DFT results

Crystal & System & Functional & Remark & Result \\
\hline
a-InGaO (In:Ga = 1:2) & O atom (bonded to 1 In and 2 Ga; 2.61 Å from the defect) at interstitial H (charge -1; as H on metal; nearest metals Ga at 1.6 Å, Ga at 2.2 Å, Ga at 2.6 Å, In at 2.8 Å and Ga at 3.1 Å) & r²SCAN & such values missed their lab check; a learned potential made the glass; usually not the lowest form at this charge; the sign means little, as η is near 1 & ¹⁷O NMR quadrupolar coupling parameter C_Q 4.49 MHz; quadrupolar asymmetry parameter η$_Q$ 0.97 \\
the gas-phase protolysis Rh(NH2)F5 + NH3 → Rh(NH2)2F4 + HF & - & transition-state theory with Eckart tunneling on r²SCAN-D4//ωB97X-D3(BJ) & the same calculation in ωB97M-V missed its lab check on rates; spin-contaminated; needs a change of spin, so may be far slower; another path, which needs no crossing of spins, may set the rate; overstated, as the saddle lies below the reactants & log₁₀ k$_∞$(100 °C) on the quartet PES (k$_∞$ in cm³ molecule⁻¹ s⁻¹) -15.5; log₁₀ k$_∞$(200 °C) on the quartet PES (k$_∞$ in cm³ molecule⁻¹ s⁻¹) -14.8; log₁₀ k$_∞$(300 °C) on the quartet PES (k$_∞$ in cm³ molecule⁻¹ s⁻¹) -14.3; log₁₀ k$_∞$(400 °C) on the quartet PES (k$_∞$ in cm³ molecule⁻¹ s⁻¹) -13.9 \\